Simulation summary

DFT-r2SCAN gives a chemically disordered alloy of HfxZr1−xC (x = 0.733) in No. 225 an average Hf–C nearest-neighbor distance of 2.33 angstrom and an average Zr–C nearest-neighbor distance of 2.34 angstrom.